Simulation summary

With r2SCAN+rVV10, we obtain for tricarbonyl(cycloheptatriene)molybdenum adsorbed on a full inhibitor layer of ethanol (bound by EtOH + OH* → C2H5O* + H2O; 5.4 per nm²), less one molecule per cell, on OH-terminated amorphous Al2O3 (7.2 OH nm⁻²) (lateral cell area: 1.11 nm²) (remark: one patch of a glass that a learned potential made; the slab has a lower form) a d(O_ads–Al_surf), shortest of 2.13 Å, a height of the precursor Mo atom above the topmost heavy atom of the undisturbed layer of 1.2 Å and a net molecular charge in the adsorbed state (Bader partitioning) of -0.03 e.